DFT results

With r2SCAN+SOC, we obtain for a neutral Mg monovacancy (V_Mg) in Mg₂PtPd (#65) (32-atom cell, from the pure elements) (remark: doubtful: it includes the strain energy of another functional's geometry) a ΔE_f of 2.55 eV. Calculations on a (100) thin film of HfAu₄Ga (about 7 Å thick ({110} on the underlying tetragonal axes), with Ag for the outermost Au) with DFT-LDA yield a density of states within about 0.2 eV of the Fermi energy of 0.526 states/eV per atom. Calculations on SrIrCuZn(112̄0) surface (#160) (8.6 Å film) with r2SCAN+SOC yield a density of states within about 0.2 eV of the Fermi energy of 0.486 states/eV per atom. Calculations on BaCuBiSe₃ (#11) with AM05 (remark: doubtful: it includes the strain energy of another functional's geometry) yield a formation energy per atom of -0.93 eV/atom. Calculations on Ag₂HgSiSe₃Te(010) surface (#8) (4.2 Å film) with hybrid DFT (HSE06) yield an E_vac − E_VBM of 5.79 eV. With DFT (r2SCAN), we obtain for a neutral S-on-Cu antisite defect (S_Cu) in FrCu₃S₂ (#164) (36-atom cell) a maximum host-atom displacement Δr_max of 0.382 angstrom. Calculations on the (001) surface of Hf2ZnC (Cmcm) (8.9 Å film) with PET-MAD-S 1.6 (machine-learned potential) yield a specific surface energy of 1.89 J m-2. Calculations on Sc₂RuSn(110) surface (#123) (6.8 Å film) with DFT (r2SCAN) yield a work function of 4.03 eV. Calculations on ScTa₂Ga₄ (#139) with r2SCAN-L yield a density of states within about 0.2 eV of the Fermi energy of 0.374 states/eV per atom. Calculations on Sn-site Bi (Bi_Sn) in Ag₂MnSnS₄ (#82) (1 in 4) with SevenNet-l3i5 (machine-learned potential) yield an energy of substitution of 0.65 eV. Calculations on NaCuC₂(110) surface (#123) (7.9 Å film) with HISS yield an EA of 3.38 eV. Calculations on As-site Si (Si_As) in Ta₄InC₂As (#187) (1 in 4) with DFT (r2SCAN) yield an energy of substitution of 0.40 eV. Calculations on neutral H at an interstitial site (Hᵢ) in WAl₃ (#12) (32-atom cell, W-rich) with hybrid DFT (HSE06) (remark: doubtful: it includes the strain energy of another functional's geometry) yield a ΔE_f of 0.63 eV. Calculations on Hf₃MnIr₂(110) surface (#123) (4.6 Å film) with hybrid DFT (HSE06) yield a calculated VBM–CBM gap of 0.00 eV. Calculations on a neutral F monovacancy (V_F) in POF (#4) (36-atom cell) with rVV10 yield a net spin magnetization integrated over the cell of 1 μ_B and a largest local magnetic moment (spin contribution) of 0.207 μ_B. With DFT (r2SCAN), we obtain for SiP (#160) a reciprocal of the direction-averaged inverse hole effective mass of 0.485 m_0. Calculations on Nb₂GaC MAX phase(112̄0) surface (#194) (7.8 Å film) with DFT (r2SCAN) yield a work function of 3.55 eV. Calculations on the (001) surface of Ag2SeO4 (Fddd) (12.5 Å film) with hybrid DFT (HSE06) yield a specific surface energy of 0.28 J m-2. With DFT (r2SCAN), we obtain for Zn-site Sb (Sb_Zn) in BaZnP₂O₇ (#2) (1 in 4) an energy of substitution of 3.54 eV. Calculations on MoF₅ (#15) with r2SCAN+rVV10 yield a largest local magnetic moment (spin contribution) of 0.585 μ_B. Calculations on NaAcPo₂(112̄0) surface (#166) (9.6 Å film) with DFT (r2SCAN) yield an E_vac − E_VBM of 4.50 eV. With MACE-MPA-0 (machine-learned potential), we obtain for HgSn3SbAs (P21/m) a G_H of 11.30 GPa, a VRH Young's modulus of 30.41 GPa, a Voigt-Reuss-Hill Poisson ratio ν_VRH of 0.346, a v_L (polycrystal) of 2.533 km/s, a polycrystalline transverse sound velocity of 1.230 km/s and a Θ_D (elastic) of 135.6 K. With PET-MAD-S 1.6 (machine-learned potential), we obtain for a neutral Ta-on-Mo antisite defect (Ta_Mo) in TaNb₆MoC₄ (#156) (48-atom cell, from the pure elements) a ΔE_f of -0.91 eV. Calculations on Ga-site Sn (Sn_Ga) (4-fold site) in YRh₂Ga₂ (#67) (1 in 12) with DFT (r2SCAN) yield a density of states within about 0.4 eV of the Fermi energy of 0.473 states/eV per atom. Calculations on neutral N at an interstitial site (Nᵢ) in SrLaAuGe (#216) (32-atom cell) with optPBE-vdW yield a density of states within about 0.4 eV of the Fermi energy of 0.328 states/eV per atom. With PET-OMat-S (machine-learned potential), we obtain for Ag₂CdGeTe₂S₂ (#5) a highest zone-center phonon frequency of the computed cell of 310.6 cm-1. With HSE06+D3, we obtain for a freestanding sheet of ZrBrCl (#11) (2 layers) a cleavage energy E_cl of 0.21 J m-2. With DFT (PBEsol), we obtain for Ag-site Zn (Zn_Ag) (site 1 of 2) in CaAg₆In₆ (#12) (1 in 12) a density of states within about 0.4 eV of the Fermi energy of 0.326 states/eV per atom. With DFT (r2SCAN), we obtain for the (010) surface of Pb2HgS2I2 (C2/m) (4.4 Å film) an EA of 3.51 eV. With DFT (r2SCAN), we obtain for the (010) surface of Fe4Co3PtNi2 (Amm2) (7.2 Å film) a density of states within about 0.2 eV of the Fermi energy of 0.806 states/eV per atom, a spin polarization near E_F of -65.09 % and a largest local magnetic moment (spin contribution) of 3.148 μ_B. Calculations on Ti₂PtAl₃(100) surface (#65) (9.5 Å film) with rMS-RPBEl yield a calculated VBM–CBM gap of 0.00 eV. With HSE06+D3(BJ), we obtain for a freestanding sheet of VPtS₂Se₂ (#12) (2 layers) a magnetic moment per atom of 0.18 μ_B/atom.